beta-gallium oxide (#12), vacancy-hydrogen pair (V_Ga–Hᵢ), ground-state structure at each charge state q / HSE06 (remark: the supercell may bias an open shell's anisotropy; not checked against measurements) / sensitivity of the defect formation energy to biaxial tensile strain in the (001) plane, charge state -1, electron chemical potential at the VBM 153 meV/% / dE_f/dε (uniaxial stress ∥ [100], tensile ε > 0, q = -1, EF = E_VBM) 2 meV/%
InGaZnO4 (P2/m), Li on Zn's site, with its cations ordered, in its lowest form at each charge / DD-r2SCAN (remark: the supercell may bias an open shell's anisotropy; not checked against measurements) / sensitivity of the defect formation energy to biaxial tensile strain in the (001) plane, charge state +1, electron chemical potential at the VBM 52 meV/% / dE_f/dε (uniaxial stress ∥ [100], tensile ε > 0, q = +1, EF = E_VBM) 3 meV/%
monoclinic zirconia, titanium substitutional on zirconium, ground-state structure at each charge state q / DD-r2SCAN (remark: the supercell may bias an open shell's anisotropy; not checked against measurements) / sensitivity of the defect formation energy to biaxial tensile strain in the (001) plane, charge state -1, electron chemical potential at the VBM 17 meV/% / dE_f/dε (uniaxial stress ∥ [100], tensile ε > 0, q = -1, EF = E_VBM) -35 meV/%
α-quartz silica, fluorine-phosphorus pair (F_O–P_Si), ground-state structure at each charge state q / HSE06 (remark: not checked against measurements) / sensitivity of the defect formation energy to biaxial tensile strain in the (001) plane, charge state -2, electron chemical potential at the VBM -60 meV/% / lowest slope of formation energy vs. tensile strain among defect orientations, uniaxial stress along [100], charge -2, Fermi level at the valence band maximum -70 meV/% / max. dE_f/dε over orientations (uniaxial stress ∥ [100], tensile ε > 0, q = -2, EF = E_VBM) -4 meV/%